First-principles data

## Al2TaNbO8 [Cm]
vdW-DF-cx results
remark: doubtful: it includes the strain energy of another functional's geometry
energy of mixing ΔE_mix (reference states: AlTaO4 and AlNbO4, both in space group Cmc21): 1.306 meV/atom